Compound, Symmetry, Case, Functional, Average volume per atom [Å³ per atom]
Ti3V2N5, R-3m, at 20 GPa, r²SCAN, 8.7
trigonal tantalum tungsten aluminum carbide Ta3W3Al2C4, "P-3m1, No. 164", -, PET-OMat-S (machine-learned potential), 13.0